Calculated properties

r2SCAN+rVV10 run on amorphous In67W20Mg13 oxide (remark: a learned potential made the glass) finished: density = 6.668 g/cm³, Young's modulus = 91.7 GPa, mean coordination of the cations = 5.54, mean bond length = 2.089 Å, formation energy = -2.03 eV/atom
r2SCAN+rVV10 run on a-SiZrCaON (25.4 at.% Si, 9.8 at.% Zr, 3.9 at.% Ca, 34.1 at.% O and 26.8 at.% N) (remark: a learned potential made the glass) finished: density = 3.535 g/cm³, Young's modulus = 130 GPa, mean coordination of the cations = 4.72, mean bond length = 1.941 Å, formation energy = -2.28 eV/atom
r2SCAN run on amorphous Zr66Si34 (remark: a learned potential made the glass) finished: density = 5.811 g/cm³, mean coordination = 11.8, mean bond length = 3.054 Å, formation energy = -0.555 eV/atom
r2SCAN with HSE06's shift run on a-Ge–As–Te–Se (36 at.% Ge, 13 at.% As, 23 at.% Te and 28 at.% Se) (remark: a learned potential made the glass; this method failed a lab check: Tauc gap, between like materials) finished: calculated Tauc gap = 0.895 eV
r2SCAN run on a-Zn-Ga-In-O (cation ratio Zn:Ga:In = 39:33:28) (remark: a learned potential made the glass) finished: static dielectric constant = 13.5
r2SCAN with HSE06's shift run on a-Ge–Si–Sb–Te (22 at.% Ge, 20 at.% Si, 28 at.% Sb and 30 at.% Te) (remark: a learned potential made the glass; this method failed a lab check: Tauc gap, between like materials) finished: calculated Tauc gap = 0.553 eV
r2SCAN+rVV10 run on amorphous La49Hf30Y21 oxynitride with 25% N (remark: a learned potential made the glass) finished: density = 6.893 g/cm³, Young's modulus = 94.8 GPa, mean coordination of the cations = 5.93, mean bond length = 2.342 Å, formation energy = -3.16 eV/atom
r2SCAN run on amorphous indium silicon zinc oxide (Si/(In+Si+Zn) = 0.3, Zn/(In+Si+Zn) = 0.18) (remark: a learned potential made the glass) finished: static dielectric constant = 10.9
r2SCAN run on amorphous Ni–Ta–Si alloy (61 at.% Ni, 29 at.% Ta and 10 at.% Si) (remark: a learned potential made the glass) finished: density = 11.83 g/cm³, mean coordination = 12.1, mean bond length = 2.620 Å, formation energy = -0.252 eV/atom
r2SCAN with HSE06's shift run on amorphous Ta53Ti22Nb6Te19 oxide (remark: a learned potential made the glass) finished: calculated Tauc gap = 4.11 eV, refractive index at 633 nm = 2.181
r2SCAN run on amorphous hafnium zirconium aluminum oxide (Zr/(Hf+Zr+Al) = 0.29, Al/(Hf+Zr+Al) = 0.19) (remark: a learned potential made the glass) finished: static dielectric constant = 19.7
r2SCAN+rVV10 run on amorphous Zr63Ti37 oxide (remark: a learned potential made the glass) finished: density = 4.927 g/cm³, Young's modulus = 132 GPa, mean coordination of the cations = 6.19, mean bond length = 2.068 Å, formation energy = -3.53 eV/atom
r2SCAN+rVV10 run on amorphous niobium lead tellurium oxide (Nb/(Nb+Pb+Te) = 0.32, Pb/(Nb+Pb+Te) = 0.07) (remark: a learned potential made the glass) finished: density = 5.401 g/cm³, Young's modulus = 53.2 GPa, mean coordination of the cations = 4.73, mean bond length = 2.017 Å, formation energy = -1.75 eV/atom
r2SCAN+rVV10 run on a-Ga–Ge–Sb–Te (7 at.% Ga, 22 at.% Ge, 22 at.% Sb and 49 at.% Te) (remark: a learned potential made the glass) finished: density = 5.671 g/cm³, Young's modulus = 27.9 GPa, mean coordination = 2.97, mean bond length = 2.762 Å, formation energy = -0.0106 eV/atom
r2SCAN with HSE06's shift run on a-ZrSrScON (28.9 at.% Zr, 6.9 at.% Sr, 2.3 at.% Sc, 49.6 at.% O and 12.4 at.% N) (remark: a learned potential made the glass) finished: calculated Tauc gap = 3.76 eV, refractive index at 633 nm = 2.258
r2SCAN run on amorphous tin silicon indium oxide (Si/(Sn+Si+In) = 0.23, In/(Sn+Si+In) = 0.21) (remark: a learned potential made the glass) finished: static dielectric constant = 12.6